r²SCAN on HSE06 geometries predicts that Y on Al's site next to a vacancy of N in wurtzite AlN [P63mc] (charge 0, spin 1/2, about Cs symmetry, nucleus: Al with 3 N at 1.86 to 1.93 Å, 2.98 Å from the atom with the most spin, mean of 2 alike) (remark: the isotropic part lacks core polarization) has an isotropic ²⁷Al HFCC of 21.9 MHz and a ²⁷Al anisotropic hyperfine constant b (A∥ = a + 2b) of 6.39 MHz.